Task: estimate the DFT (PBE) result for face-centered cubic Al.
Answer: K0 78 GPa
When it is measured, the bulk modulus is 72.2 GPa (300 K).

Q: What does MACE-MPA-0 (machine-learned potential) give for Nb3 W4 (#12)?
A: The K0 is 289 GPa.